Simulation summary

Task: estimate the r²SCAN result for Ag3SBr in R32.
Answer: volume per atom 22.9 Å3/atom

Q: What does r²SCAN+rVV10 give for BaThAu4 in P6/mmm?
A: The formation energy per atom is -0.75 eV per atom.

Q: What does r²SCAN+rVV10 give for BaAlSi(10-11) in P63/mmc?
A: The specific surface energy is 0.96 J/m^2.

Q: What does r²SCAN give for Li3AlH6 in R-3?
A: The D_calc is 1.03 g/cm3, the ΔE vs. competing phases is -31 meV/atom and the cohesion energy is 2.57 eV per atom.
Measurements on it find a density of 1.02 g/cm³.